orthorhombic In4PAs2Sb [Pmm2, No. 25] by revTPSS -> formation energy from the elements -0.1 eV atom⁻¹